Q: What does r2SCAN give for MnCdO3 in I4/mcm, no. 140?
A: The magnetic moment is 0.00 μB per atom.

Q: What does PBE give for VLaO3 in Pnma, no. 62 (-1% biaxial strain in the (001) plane)?
A: The magnetic moment is 0.40 μB per atom.